Computed values

According to r2SCAN, Zn2Ca3 in Immm has a states at the Fermi level per eV per atom of its element (Ca 3d) of 0.72 and a states at the Fermi level per eV per atom of its element (Zn 3d) of 0.005.